DFT results

1. Al₄YZn [Immm]: PBEsol volume 18.4 Å³/atom